First-principles data

* AgTiF5 in Immm, No. 71, free holes: r²SCAN+SOC max. power factor/τ (T = 300 K) 27 ×10¹⁰ W/(m K² s), max. power factor/τ (T = 600 K) 33 ×10¹⁰ W/(m K² s), max. power factor/τ (T = 900 K) 30 ×10¹⁰ W/(m K² s)